Computed values

r2SCAN+rVV10 predicts that neutral Al_As in ordered AlP₀.₅As₀.₅ [R3m] (under +1.2% of biaxial strain in the (0001) plane ({111} on the underlying cubic axes), 28-atom cell) has a total magnetic moment per cell of 2 Bohr magnetons and a largest local magnetic moment (spin contribution) of 0.168 Bohr magnetons.
DFT (r2SCAN) gives Cd_Sc in ScAl₃O₆ [R3] (1 in 4) a total magnetic moment per cell of 0.999 Bohr magnetons and a largest local magnetic moment (spin contribution) of 0.123 Bohr magnetons.
DFT-PBE gives a neutral Ga vacancy in spinel ZnGa2O4 [Fd-3m] (28-atom cell) a total magnetic moment per cell of 3 Bohr magnetons and a largest local magnetic moment (spin contribution) of 0.372 Bohr magnetons.
DFT (LDA) predicts that a neutral Si vacancy in SiO2 [Imma] (36-atom cell) has a total magnetic moment per cell of 4 Bohr magnetons and a largest local magnetic moment (spin contribution) of 0.851 Bohr magnetons.
mBJ gives neutral V_Cs in rock salt CsCl [Fm3̄m] (32-atom cell) (remark: doubtful) a total magnetic moment per cell of 1 Bohr magnetons.
DFT-PBEsol gives neutral V_Al in ordered Ga₀.₇₅Al₀.₂₅P [Pmm2] (32-atom cell) (remark: doubtful: the moment doesn't fit the electron count, so bands are partly filled on this k-mesh) a total magnetic moment per cell of 1.887 Bohr magnetons and a largest local magnetic moment (spin contribution) of 0.153 Bohr magnetons.
optB86b-vdW gives Sn_Bi (site 2 of 3) in a sheet of Bi₃SbTe₆ (1 in 6) (remark: doubtful: differences from other cells or methods may come from unequal k-meshes, smearings or other settings) a total magnetic moment per cell of 0.005 Bohr magnetons and a largest local magnetic moment (spin contribution) of 0.001 Bohr magnetons.
WC gives P_O in hexagonal LiO [P6₃/mmc] (1 in 16) a total magnetic moment per cell of 1 Bohr magnetons and a largest local magnetic moment (spin contribution) of 0.244 Bohr magnetons.